DFT results

r2SCAN ΔSCF on r2SCAN+rVV10 geometries predicts that a surface Pt atom (bonded to 9 Pt, and to Cl of the adsorbate; level with the adsorbate-free surface's top heavy atom) beside reacted SiHCl3 (split into Cl3Si (on Pt) and H (on Pt)) on bare Pt(111) slab (coverage 0.94 per nm²) (remark: its lab check passed, but had no case like this; other products may be lower) has a core-level Pt 4f7/2 binding energy (from the Fermi level, calibrated to one measured line) of 70.86 eV, a core-level Pt 4f7/2 binding-energy shift (relative to the substrate's own line) of -0.20 eV, an initial-state part of the Pt 4f7/2 shift (relative to the substrate's own line) of -0.26 eV and a final-state (screening) part of the Pt 4f7/2 shift (relative to the substrate's own line) of 0.06 eV.